First-principles data

indium monophosphide [F-43m, no. 216], ordered alloy formed by replacing 1 out of every 8 In atoms with Sc, electrically neutral F-43m cell of In7ScP8, tensile test along [111], fully relaxed apart from the imposed strain
functional: HSE06 on r²SCAN geometries
remark: not checked against measurements; earlier instabilities weren't tested
ideal strength in tension, estimated at the strain where the r2SCAN stress peaks: 12.3 GPa

aluminium nitride [P63mc, no. 186], ordered alloy formed by replacing 1 out of every 8 Al atoms with Ca, wurtzite structure, neutral Al7CaN8 cell of symmetry Cm, in tension along [0001], other stresses relaxed
functional: r2SCAN
remark: not checked against measurements; the cell distorts with no load, and only one orientation of that was followed; earlier instabilities weren't tested
ideal tensile strength (ITS, first local maximum in true stress): 30.3 GPa
engineering strain corresponding to the ideal tensile strength: 12.5 %
ideal tensile strength change (σ_alloy − σ_host)/σ_host: -29.2 %

interstitially segregated N at the Σ3 (111)[1-10] STGB in bcc Mo, coverage of 1 N per 0.17 nm² of grain boundary, strained in tension perpendicular to the boundary at 0 K without Poisson contraction, 30-site bicrystal supercell with a smallest lateral dimension of 4.5 Å and boundaries separated by 14 Å
functional: PBEsol
remark: not checked against measurements; a rearranged structure's, as it gave way in part first, so it may depend much on the loading steps; usually a few % past an instability
peak normal stress σ_max in an ab initio tensile test: 37.1 GPa

germanium [Fd-3m, no. 227], ordered alloy formed by replacing 1 out of every 16 Ge atoms with B, electrically neutral F-43m cell of Ge15B, tensile test along [111], fully relaxed apart from the imposed strain
functional: HSE06 on r²SCAN geometries
remark: not checked against measurements; a rough estimate, from a coarse k-mesh; earlier instabilities weren't tested
ideal strength in tension, estimated at the strain where the r2SCAN stress peaks: 15.6 GPa